Computed values

With PBE0-D3(BJ)//ωB97X-D3(BJ), we obtain for the gas-phase oxidative addition Ru(tmm)(CO)2 + N2H4 → Ru(NH2)2(tmm)(CO)2 (tmm: trimethylenemethane) (remark: the same calculation in ωB97M-V missed its lab check on transition metals' reaction enthalpies; a species has a lower, rearranged form; the path may end in a higher isomer of the product) a reaction enthalpy at 298 K of 36.9 kJ/mol.

With PW6B95-D3(BJ)//ωB97X-D3(BJ), we obtain for the gas-phase ligand exchange HfI4 + Al(N(CH3)2)3 → Hf(N(CH3)2)I3 + Al(N(CH3)2)2I (remark: not checked against measurements) a reaction enthalpy at 298 K of -24.1 kJ/mol.

With r²SCAN-D4//ωB97X-D3(BJ), we obtain for the gas-phase reaction Pt(acac)2 + SiHCl3 → Pt(SiCl3)(acac) + Hacac (Hacac: acetylacetone (enol), acac: acetylacetonate) (remark: not checked against measurements; an atom bridges the metal and another atom in the product) a reaction enthalpy at 298 K of 44.0 kJ/mol.

With ωB97M-V//ωB97X-D3(BJ), we obtain for the gas-phase protolysis WH2Cp2 + CH3C(O)OH → WH2(CH3C(O)O)Cp + CpH (remark: this method missed its lab check on transition metals' reaction enthalpies) a reaction enthalpy at 298 K of 130.5 kJ/mol, a Gibbs energy of reaction at 100 °C and 1 bar of 120.9 kJ/mol, a Gibbs energy of reaction at 200 °C and 1 bar of 118.6 kJ/mol, a Gibbs energy of reaction at 300 °C and 1 bar of 116.3 kJ/mol and a Gibbs energy of reaction at 400 °C and 1 bar of 114.0 kJ/mol.

With PW6B95-D3(BJ)//ωB97X-D3(BJ), we obtain for vapor-phase N2H4 addition to OsO4 producing OsO3(NH2NH)(OH) (remark: not checked against measurements; a species has a lower, rearranged form) a reaction enthalpy at 298 K of 43.0 kJ/mol.

Calculations on the protonolysis reaction B(CH3)(OH)2(g) + H2O(g) → B(OH)3(g) + CH4(g) with PW6B95-D3(BJ)//ωB97X-D3(BJ) yield a reaction enthalpy at 298 K of -123.9 kJ/mol.

With PBE0-D3(BJ)//ωB97X-D3(BJ), we obtain for the gas-phase ligand-exchange reaction RhHCl2 + AlH3 → RhH2Cl + AlH2Cl (remark: not checked against measurements) a reaction enthalpy at 298 K of -126.8 kJ/mol.

Calculations on the gas-phase silylation Ni(tmeda)Cl2 + SiH4 → Ni(tmeda)(SiH3)Cl + HCl (tmeda: tetramethylethylenediamine) with r²SCAN-D4//ωB97X-D3(BJ) (remark: not checked against measurements) yield a reaction enthalpy at 298 K of 109.7 kJ/mol.